First-principles data

In₅GaSb₆ (space group C2), (100) facet, slab thickness = 6.8 Å / HISS+SOC / computed E_g (direct) 0.819 eV
In5P2AsSb2 (space group Imm2), (100) surface, 4.4 Å film / r²SCAN / computed E_g (direct) 1.755 eV
BiSb3Se4Te2 (space group Cm) / HSE06+D3 / computed E_g (direct) 1.032 eV
ZnTe (space group P4₂/mnm), (100) facet, slab thickness = 11.1 Å / r²SCAN / computed E_g (direct) 2.190 eV; vs lab value: bulk ZnTe (F-43m): band gap 2.3 eV (300 K)
ordered Mg₀.₂Hg₀.₈Se₀.₂Te₀.₈ (space group Imm2), (100) facet, slab thickness = 4.6 Å / AM05 / computed E_g (direct) 1.706 eV
SrAgO₂ (space group C2/m) / GGA-PBEsol / computed E_g (direct) 0.866 eV
CdCl2-type NiO₂, 2D slab, layer count 2 / HSE06+D3 / computed E_g (direct) 3.027 eV
In₅N₃P₂ (space group R3m), (112̄0) facet, slab thickness = 3.7 Å / HSE / computed E_g (direct) 2.265 eV
B₄P₂AsSb (space group R3m), (112̄0) facet, slab thickness = 8.4 Å / HSE / computed E_g (direct) 1.212 eV
RbIn4I5, (100) film, about 11 Å thick ({310} on the underlying cubic axes), with Tl for the outermost In / HSEsol / computed E_g (direct) 2.444 eV
HfSnPtSe6 (space group Cm), sheet, 1 layer / HSE06+D3 / computed E_g (direct) 1.887 eV
tetragonal Ag₂CdI₄ (space group I4̄2m), (101) facet, slab thickness = 22.7 Å / TASK / computed E_g (direct) 3.417 eV
NaBaHgBi (space group F4̄3m), (110) facet, slab thickness = 5.7 Å / HSE / computed E_g (direct) 1.476 eV
Cu₂CdSiS₃Se (space group Cm), (010) facet, slab thickness = 7.7 Å / HSE / computed E_g (direct) 2.650 eV
ordered Sn₀.₂₅Si₀.₂₅Ge₀.₅ (space group P3̄m1), (101̄0) facet, 3.6 Å slab, dangling bonds saturated with H / HSE / computed E_g (direct) 1.856 eV
Th₂NBiO (space group I4̄m2), (100) facet, slab thickness = 4.1 Å / HSE / computed E_g (direct) 0.647 eV
Si₇C (space group I4̄2m), (100) facet, slab thickness = 7.8 Å / HISS / computed E_g (direct) 0.390 eV
La₃AuS₆ (space group P1̄), (110) facet, slab thickness = 3.6 Å / PBEsol+D3 / computed E_g (direct) 0.896 eV
ScBi₂AlO₆ (space group P2₁/c), (010) facet, slab thickness = 5.6 Å / HSE / computed E_g (direct) 3.691 eV
Be₄CdTe₅ (space group I4̄m2) / HSE / computed E_g (direct) 2.462 eV / harmonic mean of the directional hole effective masses 0.339 mₑ
KNaGe2As2, (11-20) film, about 8 Å thick, with Li for the outermost Na / HSE12s (remark: doubtful: the cells may differ in a second way, such as a distortion that only some of them made, so their differences needn't come from the stated change) / computed E_g (direct) 1.381 eV
CdPo (space group F4̄3m), (110) facet, slab thickness = 7.1 Å / DFT-LDA / computed E_g (direct) 0.925 eV
CaCO₃-IIIb, (010) facet, slab thickness = 12.1 Å / HSE / computed E_g (direct) 6.382 eV
pyrite-type MgTe₂, (110) facet, slab thickness = 7.4 Å / GGA-PBEsol / computed E_g (direct) 0.934 eV